| Formula | Space group | Functional | Result |
|---|---|---|---|
| Cs2CuPdO4 | Amm2 | r²SCAN+U | resistivity × MFP, worst axis 416 ×10⁻¹⁶ Ω m²; current spin polarization -100 % |
| AgAu$_{5}$Zn$_{6}$ intermetallic | #65 | r2SCAN meta-GGA | resistivity × MFP, worst axis 9.99 ×10⁻¹⁶ Ω m² |
| YAuBi$_{2}$ intermetallic | #129 | r²SCAN+rVV10 | resistivity × MFP, worst axis 29.0 ×10⁻¹⁶ Ω m² |
| Fe$_{2}$CoAl$_{8}$ intermetallic | #12 | r2SCAN meta-GGA | resistivity × MFP, worst axis 53.2 ×10⁻¹⁶ Ω m² |
| Cr2 Ni3 O24 P6 Ti1 | #146 | r²SCAN+U | resistivity × MFP, worst axis 401 ×10⁻¹⁶ Ω m²; current spin polarization 100 % |
| Ta$_{2}$Tc intermetallic | #139 | r2SCAN meta-GGA | resistivity × MFP, worst axis 20.7 ×10⁻¹⁶ Ω m² |
| Sc$_{5}$MgIr$_{4}$ intermetallic | #123 | r2SCAN meta-GGA | resistivity × MFP, worst axis 22.7 ×10⁻¹⁶ Ω m² |
| Pd$_{2}$AuZn$_{3}$ intermetallic | #123 | r2SCAN meta-GGA | resistivity × MFP, worst axis 10.9 ×10⁻¹⁶ Ω m² |
| Sc$_{3}$Zn$_{2}$Al$_{3}$ intermetallic | #63 | r2SCAN meta-GGA | resistivity × MFP, worst axis 25.3 ×10⁻¹⁶ Ω m²; current spin polarization 14 % |
| As1 Ge5 La8 | #82 | r2SCAN meta-GGA | resistivity × MFP, worst axis 49.5 ×10⁻¹⁶ Ω m² |
| RuPd intermetallic | #129 | r2SCAN meta-GGA | resistivity × MFP, worst axis 11.2 ×10⁻¹⁶ Ω m² |
| MgTi$_{4}$Se$_{8}$ (magnesium titanium selenide) | #12 | r2SCAN meta-GGA | resistivity × MFP, worst axis 241 ×10⁻¹⁶ Ω m²; current spin polarization 95 % |
| BaSrNi$_{3}$ intermetallic | #156 | r²SCAN+rVV10 | resistivity × MFP, worst axis 42.2 ×10⁻¹⁶ Ω m²; current spin polarization -4 % |
| InGa$_{6}$Al intermetallic | #38 | r2SCAN meta-GGA | resistivity × MFP, worst axis 8.44 ×10⁻¹⁶ Ω m² |
| Ba4SbBr3 | P2/c | r²SCAN+rVV10 | resistivity × MFP, worst axis 38.5 ×10⁻¹⁶ Ω m² |
| LaSn$_{2}$Ge (lanthanum tin germanide) | #123 | r2SCAN meta-GGA | resistivity × MFP, worst axis 11.2 ×10⁻¹⁶ Ω m² |
| MnAu$_{2}$Zn$_{3}$ intermetallic | #65 | r2SCAN meta-GGA | resistivity × MFP, worst axis 19.2 ×10⁻¹⁶ Ω m² |
| Y$_{2}$NiPtC (yttrium nickel platinum carbide) | #123 | r2SCAN meta-GGA | resistivity × MFP, worst axis 21.5 ×10⁻¹⁶ Ω m² |
| Au$_{8}$In intermetallic | #139 | r2SCAN meta-GGA | resistivity × MFP, worst axis 10.8 ×10⁻¹⁶ Ω m² |
| SrY2Ag2 | P4/mbm | r2SCAN meta-GGA | resistivity × MFP, worst axis 28.7 ×10⁻¹⁶ Ω m² |
| La$_{3}$Cu$_{2}$Ga$_{7}$ intermetallic | #166 | r2SCAN meta-GGA | resistivity × MFP, worst axis 24.9 ×10⁻¹⁶ Ω m² |
| MoPd$_{4}$Pt$_{5}$ intermetallic | #123 | r2SCAN meta-GGA | resistivity × MFP, worst axis 19.3 ×10⁻¹⁶ Ω m² |
| LaCu2Ga | R-3m | r2SCAN meta-GGA | resistivity × MFP, worst axis 17.4 ×10⁻¹⁶ Ω m² |
| Cu2Au | I4/mmm | r2SCAN meta-GGA | resistivity × MFP, worst axis 8.40 ×10⁻¹⁶ Ω m² |
| La$_{3}$Si$_{2}$ (lanthanum silicide) | #127 | r2SCAN meta-GGA | resistivity × MFP, worst axis 31.2 ×10⁻¹⁶ Ω m²; current spin polarization -2 % |
| Cu$_{7}$ZnSi$_{2}$ (copper zinc silicide) | #139 | r2SCAN meta-GGA | resistivity × MFP, worst axis 21.3 ×10⁻¹⁶ Ω m² |
| N1 Se3 Te4 Y8 | #166 | r²SCAN+rVV10 | resistivity × MFP, worst axis 95.6 ×10⁻¹⁶ Ω m² |
| RbAg2IrCl8 | P-1 | r²SCAN+rVV10 | resistivity × MFP, worst axis 213 ×10⁻¹⁶ Ω m²; current spin polarization -97 % |
| NiRu$_{2}$Pt$_{2}$ intermetallic | #139 | r2SCAN meta-GGA | resistivity × MFP, worst axis 10.9 ×10⁻¹⁶ Ω m²; current spin polarization 10 % |
| La2Mg2Sn3 | C2/m | r2SCAN meta-GGA | resistivity × MFP, worst axis 60.0 ×10⁻¹⁶ Ω m² |
| SrMg$_{2}$Sn$_{2}$ intermetallic | #11 | r2SCAN meta-GGA | resistivity × MFP, worst axis 388 ×10⁻¹⁶ Ω m² |
| TaW$_{2}$Mo intermetallic | #47 | r2SCAN meta-GGA | resistivity × MFP, worst axis 10.7 ×10⁻¹⁶ Ω m² |